Crystal & System & Method & Remark & Result \\
\hline
amorphous InGaZnO4 of low density (5.24 g/cm³) & O atom (neighbours Zn at 1.83 Å (which has 3 O), Zn at 1.86 Å (4 O), Zn at 1.91 Å (4 O); 2.89 Å from the defect) at an O vacancy (charge +2; the missing O was bonded to 1 In, 1 Ga and 1 Zn; nearest metals Zn at 2.2 Å, Ga at 3.0 Å, Zn at 3.4 Å, In at 3.4 Å and Zn at 3.4 Å), 1 eV broadening, energy scale calibrated to ZnO's measured peak & r²SCAN with a full core hole & such values missed their lab check; a learned potential made the glass; the structure isn't a minimum in HSE06; includes a lasting rearrangement of the glass & onset energy of the oxygen K-edge NEXAFS spectrum at the 0.25 Mb level 531.59 eV; intensity-weighted mean energy of the O K-edge absorption (528–548 eV) 538.72 eV; O K-edge NEXAFS peak position (1st of 2) 535.0 eV; hν at the 2nd of 2 O K-edge absorption maxima 543.4 eV \\
non-crystalline In–Ga–Zn oxide with [In]:[Ga]:[Zn] = 1:1:2 & O atom (neighbours Ga at 1.83 Å (which has 4 O), Zn at 1.98 Å (4 O), In at 2.11 Å (5 O)), quenched sample no. 8, free of defects, convolved with a 1 eV broadening function, energies calibrated on the observed peak of ZnO & r²SCAN with a full core hole & such values missed their lab check; a learned potential made the glass & onset energy of the oxygen K-edge NEXAFS spectrum at the 0.25 Mb level 531.75 eV; intensity-weighted mean energy of the O K-edge absorption (528–548 eV) 538.64 eV; O K-edge NEXAFS peak position (1st of 2) 533.9 eV; hν at the 2nd of 2 O K-edge absorption maxima 536.9 eV \\
amorphous In-Ga-Zn oxide (In:Ga:Zn = 2:3:1) & O atom (neighbours Ga at 1.85 Å (which has 4 O), Zn at 2.04 Å (5 O), In at 2.10 Å (5 O)), defect-free, quenched sample 2, rearranged to a lower form, 1 eV broadening, energy scale calibrated to ZnO's measured peak & LAK with a full core hole on r²SCAN geometries & such values missed their lab check; a learned potential made the glass & onset energy of the oxygen K-edge NEXAFS spectrum at the 0.25 Mb level 531.35 eV; intensity-weighted mean energy of the O K-edge absorption (528–548 eV) 538.33 eV; O K-edge NEXAFS peak position (1st of 3) 534.0 eV; hν at the 2nd of 3 O K-edge absorption maxima 537.2 eV; O K-edge photoabsorption peak location (no. 3 of 3) 544.7 eV \\
non-crystalline In–Ga–Zn oxide with [In]:[Ga]:[Zn] = 2:1:1 & O atom (neighbours Zn at 1.91 Å (which has 3 O), Zn at 1.97 Å (4 O), In at 2.15 Å (5 O), Zn at 2.19 Å (5 O)), quenched sample no. 7, free of defects, convolved with a 1 eV broadening function, energies calibrated on the observed peak of ZnO & r²SCAN with a full core hole & such values missed their lab check; a learned potential made the glass & onset energy of the oxygen K-edge NEXAFS spectrum at the 0.25 Mb level 531.98 eV; intensity-weighted mean energy of the O K-edge absorption (528–548 eV) 538.28 eV; O K-edge NEXAFS peak position (1st of 3) 533.6 eV; hν at the 2nd of 3 O K-edge absorption maxima 538.0 eV; O K-edge photoabsorption peak location (no. 3 of 3) 542.3 eV \\
a-GaZnO (Ga:Zn = 2:1) & O atom (neighbours Ga at 1.88 Å (which has 4 O), Ga at 1.91 Å (4 O), Zn at 1.93 Å (3 O); 2.98 Å from the defect) at an O vacancy (charge +2; the missing O was bonded to 2 Ga and 1 Zn; nearest metals Zn at 2.6 Å, Zn at 3.0 Å, Ga at 3.1 Å, Ga at 3.2 Å and Ga at 3.6 Å), spectrum broadened by 1 eV, photon energies calibrated using the experimental ZnO peak & r²SCAN with a full core hole & such values missed their lab check; a learned potential made the glass & onset energy of the oxygen K-edge NEXAFS spectrum at the 0.25 Mb level 532.75 eV; intensity-weighted mean energy of the O K-edge absorption (528–548 eV) 538.48 eV; O K-edge NEXAFS peak position (1st of 3) 533.9 eV; hν at the 2nd of 3 O K-edge absorption maxima 537.6 eV; O K-edge photoabsorption peak location (no. 3 of 3) 542.4 eV \\
amorphous In-Ga-Zn oxide (In:Ga:Zn = 4:1:1) & O atom (neighbours Ga at 1.88 Å (which has 4 O), Zn at 1.98 Å (4 O), In at 2.12 Å (6 O)), defect-free, quenched sample 7, 1 eV broadening, energy scale calibrated to ZnO's measured peak & r²SCAN with a full core hole & such values missed their lab check; a learned potential made the glass & onset energy of the oxygen K-edge NEXAFS spectrum at the 0.25 Mb level 532.00 eV; intensity-weighted mean energy of the O K-edge absorption (528–548 eV) 538.44 eV; O K-edge NEXAFS peak position (1st of 3) 533.7 eV; hν at the 2nd of 3 O K-edge absorption maxima 536.5 eV; O K-edge photoabsorption peak location (no. 3 of 3) 546.9 eV \\
non-crystalline In–Ga–Zn oxide with [In]:[Ga]:[Zn] = 1:3:6 & O atom (neighbours Zn at 1.95 Å (which has 4 O), Zn at 1.96 Å (4 O), Zn at 2.01 Å (4 O), Zn at 2.11 Å (4 O); 2.0 Å from the defect) at an O vacancy (charge +2; the missing O was bonded to 1 Ga and 3 Zn; nearest metals Zn at 2.0 Å, Zn at 2.1 Å, Zn at 2.1 Å, Ga at 2.5 Å and Zn at 3.2 Å), spectrum broadened by 1 eV, photon energies calibrated using the experimental ZnO peak & r²SCAN with a full core hole & such values missed their lab check; a learned potential made the glass & onset energy of the oxygen K-edge NEXAFS spectrum at the 0.25 Mb level 531.93 eV; intensity-weighted mean energy of the O K-edge absorption (528–548 eV) 538.61 eV; O K-edge NEXAFS peak position (1st of 4) 533.3 eV; hν at the 2nd of 4 O K-edge absorption maxima 536.9 eV; O K-edge photoabsorption peak location (no. 3 of 4) 541.9 eV; O K-edge XAS peak position (4th of 4 peaks) 545.4 eV \\
amorphous In-Zn oxide (In:Zn = 1:3) & O atom (neighbours Zn at 1.94 Å (which has 3 O), Zn at 2.01 Å (4 O), Zn at 2.02 Å (4 O), Zn at 2.15 Å (4 O); 1.52 Å from the defect) at an O vacancy (charge +2; the missing O was bonded to 4 Zn; nearest metals Zn at 1.8 Å, Zn at 1.9 Å, Zn at 2.0 Å, Zn at 2.1 Å and Zn at 3.0 Å), 1 eV broadening, energy scale calibrated to ZnO's measured peak & LAK with a full core hole on r²SCAN geometries & such values missed their lab check; a learned potential made the glass & onset energy of the oxygen K-edge NEXAFS spectrum at the 0.25 Mb level 531.64 eV; intensity-weighted mean energy of the O K-edge absorption (528–548 eV) 538.36 eV; O K-edge NEXAFS peak position (1st of 3) 533.3 eV; hν at the 2nd of 3 O K-edge absorption maxima 536.1 eV; O K-edge photoabsorption peak location (no. 3 of 3) 543.2 eV \\
a-InGaO (In:Ga = 1:2) & O atom (of a hydroxyl; neighbours Ga at 1.86 Å (which has 4 O), Ga at 1.88 Å (5 O); H at 0.994 Å; 0.99 Å from the defect) at interstitial H (charge +1; as a hydroxyl; nearest metals Ga at 2.5 Å, Ga at 2.6 Å, Ga at 2.8 Å, Ga at 2.9 Å and In at 3.1 Å), spectrum broadened by 1 eV, photon energies calibrated using the experimental ZnO peak & r²SCAN with a full core hole & such values missed their lab check; a learned potential made the glass; includes a lasting rearrangement of the glass & onset energy of the oxygen K-edge NEXAFS spectrum at the 0.25 Mb level 534.34 eV; intensity-weighted mean energy of the O K-edge absorption (528–548 eV) 539.97 eV; O K-edge NEXAFS peak position (1st of 3) 536.0 eV; hν at the 2nd of 3 O K-edge absorption maxima 538.8 eV; O K-edge photoabsorption peak location (no. 3 of 3) 541.5 eV \\
non-crystalline In–Ga–Zn oxide with [In]:[Ga]:[Zn] = 4:2:3 & O atom (neighbours Ga at 1.88 Å (which has 4 O), Zn at 1.97 Å (4 O), Zn at 2.08 Å (4 O), In at 2.18 Å (6 O)), quenched sample no. 5, free of defects, convolved with a 1 eV broadening function, energies calibrated on the observed peak of ZnO & LAK with a full core hole on r²SCAN geometries & such values missed their lab check; a learned potential made the glass & onset energy of the oxygen K-edge NEXAFS spectrum at the 0.25 Mb level 532.48 eV; intensity-weighted mean energy of the O K-edge absorption (528–548 eV) 538.51 eV; O K-edge NEXAFS peak position (1st of 3) 534.5 eV; hν at the 2nd of 3 O K-edge absorption maxima 537.5 eV; O K-edge photoabsorption peak location (no. 3 of 3) 543.4 eV \\
a-InZnO (In:Zn = 1:2) & O atom (neighbours In at 2.09 Å (which has 5 O), In at 2.13 Å (6 O), In at 2.27 Å (6 O), Zn at 2.30 Å (5 O)), quenched sample no. 2, free of defects, convolved with a 1 eV broadening function, energies calibrated on the observed peak of ZnO & r²SCAN with half a core hole & such values missed their lab check; a learned potential made the glass & onset energy of the oxygen K-edge NEXAFS spectrum at the 0.25 Mb level 531.37 eV; intensity-weighted mean energy of the O K-edge absorption (528–548 eV) 538.17 eV; O K-edge NEXAFS peak position (1st of 3) 533.7 eV; hν at the 2nd of 3 O K-edge absorption maxima 537.3 eV; O K-edge photoabsorption peak location (no. 3 of 3) 539.6 eV \\
a-InZnO (In:Zn = 1:5) & O atom (of a hydroxyl; neighbours Zn at 1.99 Å (which has 5 O), Zn at 2.03 Å (4 O), Zn at 2.15 Å (5 O); H at 0.967 Å; 0.97 Å from the defect) at interstitial H (charge +1; as a hydroxyl; nearest metals Zn at 2.2 Å, Zn at 2.3 Å, Zn at 2.5 Å, Zn at 2.8 Å and Zn at 2.9 Å), spectrum broadened by 1 eV, photon energies calibrated using the experimental ZnO peak & r²SCAN with a full core hole & such values missed their lab check; a learned potential made the glass & onset energy of the oxygen K-edge NEXAFS spectrum at the 0.25 Mb level 532.13 eV; intensity-weighted mean energy of the O K-edge absorption (528–548 eV) 539.46 eV; O K-edge NEXAFS peak position (1st of 5) 533.0 eV; hν at the 2nd of 5 O K-edge absorption maxima 536.2 eV; O K-edge photoabsorption peak location (no. 3 of 5) 538.8 eV; O K-edge XAS peak position (4th of 5 peaks) 542.1 eV \\